Crystal, Symmetry, System, Theory, Remark, Result
hexagonal Ti, P6₃/mmc, "substitutional Zn on the Ti site at a prismatic ⟨a⟩ edge dislocation, Burgers vector 1/3⟨11-20⟩, line along [0001], glide plane (1-100), one defect per 9.2 Å of line", GGA-PBEsol, -, d_NN(Zn) at the dislocation core 2.58 Å; Loewdin partial charge of the zinc atom at the dislocation core 0.96 e; separation between the most favourable binding site and the centre of the dislocation core 1.3 Å; ΔV/V (Voronoi) of its most favorable site in the clean core -4.4 %
cubic W, Im-3m, "substitutional Zn (W site) at the 1/2⟨111⟩ dislocation of edge character, Burgers vector 1/2⟨111⟩, line along ⟨112⟩, glide plane (110), one defect per 7.7 Å of line", GGA-PBEsol, -, distance between Zn and its closest neighboring atom in the bulk 2.75 Å; Löwdin charge of Zn in the bulk 1.11 e
Ru, P63/mmc, "Zn on Ru's site at the basal ⟨a⟩ edge dislocation, Burgers vector 1/3⟨11-20⟩, line along ⟨1-100⟩, glide plane (0001), one defect per 9.3 Å of line", GGA-PBEsol, -, d_NN(Zn) at the dislocation core 2.53 Å; Loewdin partial charge of the zinc atom at the dislocation core 0.98 e; separation between the most favourable binding site and the centre of the dislocation core 2.1 Å; ΔV/V (Voronoi) of its most favorable site in the clean core 11.2 %
"interstitial zinc impurity in amorphous hydrogenated carbon (a-C:H, 36% H)", -, "charge 0, mean over cells' lowest sites", r²SCAN, this method missed its lab check; the glass is a bond-switching model, distance from Zn to its nearest neighbor 1.52 Å
cubic GaAs (gallium arsenide), F-43m, "interstitial zinc at the 90° Shockley partial with an gallium core, Burgers vector 1/6⟨112⟩, line along ⟨110⟩, glide plane (111), core structure: glide set, with the double-period reconstruction, one defect per 16.0 Å of line", r²SCAN, -, "Zn nearest-neighbour distance at the dislocation core (q = +2) 2.4 Å; q_Löwdin(Zn) at the dislocation core, defect charge q = +2 1.28 e; core-centre distance of the minimum-energy site, charge +2 1.3 Å; Voronoi excess volume, before segregation, of its most favourable core site at charge +2 0.2 %"
cubic Mo, Im-3m, "substitutional Zn (Mo site) at the 1/2⟨111⟩ dislocation of edge character, Burgers vector 1/2⟨111⟩, line along ⟨112⟩, glide plane (110), one defect per 7.7 Å of line", GGA-PBEsol, -, d_NN(Zn) at the dislocation core 2.48 Å; Loewdin partial charge of the zinc atom at the dislocation core 1.06 e; separation between the most favourable binding site and the centre of the dislocation core 0.7 Å; ΔV/V (Voronoi) of its most favorable site in the clean core -3.3 %